Compound & Space group & Case & Method & Remark & Magnetic moment per atom [μB/atom] \\
\hline
Ir2NiPt2 & R-3m & - & LDA & - & 0.10 \\
Sc2CoIn & P4/mmm & -1% biaxial strain in the (100) plane & WC & - & 0.18 \\
MnPtNi2 & I-4m2 & - & r2SCAN & - & 1.39 \\
MnSiO3 & Pmma & - & PBEsol+SOC & not the ground state & 1.00 \\